Simulation summary

formula, case, method, remark, principal ⁹¹Zr hyperfine value (smallest in size) [MHz], principal ⁹¹Zr hyperfine value (middle in size) [MHz], principal ⁹¹Zr hyperfine value (largest in size) [MHz]
monoclinic ZrO2, "C-on-O substitution adjacent to an Al-on-Zr substitution, charge +2, spin 1/2, on the O site with 3 Zr at a mean 2.09 Å, about C1 symmetry, nucleus: Zr with 7 O at 2.08 to 2.30 Å, 3.21 Å from the atom with the most spin", HSE06, the isotropic part is numerically unsure by about 3 MHz; the isotropic part lacks core polarization, -20.3, -20.7, -28.0